DFT-r2SCAN predicts that ThRh₂In in P6₃/mmc has a compression modulus of 139 GPa.